With DD-PBE0 on HSE06 geometries, we obtain for a Cr-on-Si substitution in beta-trisilicon tetranitride (P6₃/m) (charge +1, spin 1/2, about Cs symmetry, nucleus: Cr with 4 N at 1.77 to 1.79 Å, part of the defect and with the most spin) a net spin on the atom (in its Voronoi cell) of 1.175 electrons.